Computed values

compound & space group & system & theory & remark & pair interaction energy (negative = attractive) [eV] \\
\hline
Ta$_{12}$Ag$_2$Ir$_{13}$ & Cm & dopants on nearby sites & HSE06 & doubtful: it includes the strain energy of another functional's geometry & -0.244 \\
Mg$_{12}$B$_{23}$C & C2 & intermediate pair & r²SCAN & doubtful & -0.009 \\